We ran r2SCAN+rVV10 on a surface Hf atom (bonded to 5 O and N, and to O of the adsorbate; 1.2 Å below the adsorbate-free surface's top heavy atom) beside intact adsorbed iPrOH on HfO2(001) (monoclinic, aminated, 3.8 bridging NH2 + 3.8 bridging OH per nm²) (adsorption density 0.95 nm⁻²) (remark: the surface is metastable, as it has a lower form) and found that its shortest Hf-O bond distance is 1.99 Å, its max. Hf-O bond distance is 2.24 Å, its bond distance R(Hf–N) is 2.21 Å and its Hf–O bond length to the adsorbate is 2.38 Å.